HSE06 predicts that the (100) surface of LaBS3 (#11) (15.1 Å film) has an electron affinity of 3.63 eV.
MVS gives the (010) surface of alpha-OsP4 (#14) (18.7 Å film) an electron affinity of 5.01 eV.
r2SCAN+D3(BJ) gives an isolated sheet of ScAlCl6 (#146) (2 layers) an electron affinity of 4.04 eV.
HSE06 predicts that the (100) surface of Sr2Cu2CoO2S2 (#139) (7.6 Å film) (remark: doubtful) has an electron affinity of 2.83 eV.
LDA gives the (001) surface of Pb2SO4F2 (#15) (16.4 Å film) an electron affinity of 2.23 eV.
r2SCAN+D3(BJ)-ATM predicts that the (11-20) surface of Sr3SSe2 (#164) (6.5 Å film) has an electron affinity of 2.26 eV.
MS-B86bl predicts that the (110) surface of BaSrSi (F-43m) (8.2 Å film) has an electron affinity of 2.44 eV.
HSE06 gives the (100) surface of CaBe2N2 (#140) (8.3 Å film) an electron affinity of 2.50 eV.
WC predicts that the (001) surface of scheelite LuPO4 (13.7 Å film) has an electron affinity of 2.03 eV.
r2SCAN predicts that the (010) surface of Pb2Cd2S3Te (#8) (8.2 Å film) has an electron affinity of 3.24 eV.
PBEsol predicts that the (100) surface of cotunnite PbCl2 (Pnma) (7.7 Å film) has an electron affinity of 3.06 eV.
LDA predicts that a (010)-oriented film of Ga3Al2NP4 (about 8 Å thick (on the ordered crystal's own axes), with As for the outermost P) has an electron affinity of 4.05 eV.
r2SCAN gives the (100) surface of PdF4 (#43) (13.8 Å film) an electron affinity of 8.79 eV.
LDA predicts that the (100) surface of CdZn2SSe2 (#119) (10.0 Å film) has an electron affinity of 4.17 eV.
HSE06 gives the (11-20) surface of CuAlSe2 (#160) (5.9 Å film) an electron affinity of 4.85 eV.
HISS+SOC gives the (100) surface of BeZnSn2As4 (#82) (14.3 Å film) an electron affinity of 3.70 eV.
HISS+SOC predicts that the (11-20) surface of CdGaSbSe (#160) (19.4 Å film) has an electron affinity of 3.86 eV.
mBEEF gives the (11-20) surface of AlBiS2 (#166) (10.5 Å film) an electron affinity of 4.71 eV.
rMS-RPBEl gives a (110)-oriented film of Yb2Si2O7 (about 11 Å thick) (remark: 4f levels left out) an electron affinity of 1.85 eV.
HSE06 predicts that the (100) surface of Ba2MgAsSb (#36) (4.7 Å film) has an electron affinity of 1.36 eV.
optB86b-vdW gives the (010) surface of Sr2GeO4 (#70) (7.8 Å film) an electron affinity of 3.14 eV.
optB88-vdW predicts that the (11-20) surface of Ba3Se2Po (#164) (9.5 Å film) has an electron affinity of 2.50 eV.
r2SCAN predicts that the (010) surface of Ga2Al3As4Sb (Imm2) (4.1 Å film) has an electron affinity of 3.66 eV.
HSE06 gives the (010) surface of Ag2SnSe2Te (#36) (11.3 Å film) an electron affinity of 4.37 eV.
HSE06 predicts that the (010) surface of SrZnO2 (Pnma) (6.6 Å film) has an electron affinity of 2.70 eV.
LDA predicts that the (110) surface of Sr3PbTe4 (#123) (13.1 Å film) has an electron affinity of 3.11 eV.
PBEsol gives the (010) surface of Na3ErCl6 (P21/c) (7.3 Å film) an electron affinity of 6.06 eV.
HSE06 gives the (010) surface of NbCuTe2 (#11) (7.5 Å film) an electron affinity of 4.09 eV.
r2SCAN+D3(BJ) predicts that a sheet of CaOBr (C2/m) (2 layers) has an electron affinity of 4.38 eV.
HSE06 predicts that the (0001) surface of Y2Se3 (#167) (9.6 Å film) has an electron affinity of 4.32 eV.
HSE06 gives the (110) surface of CsVCl6 (#216) (14.2 Å film) an electron affinity of 5.93 eV.
LDA gives the (110) surface of PbSn2SSe2 (#139) (11.8 Å film) an electron affinity of 3.78 eV.